First-principles data

SOGGA gives YCuTe2O8 (P-1) (on the lattice of YCuW2O8) a density of electronic states g(E) within roughly 0.4 eV on either side of the Fermi level of 0.215 states/eV per atom.

rMS-RPBEl gives PdNiP (#189) a density of electronic states g(E) within roughly 0.4 eV on either side of the Fermi level of 0.517 states/eV per atom.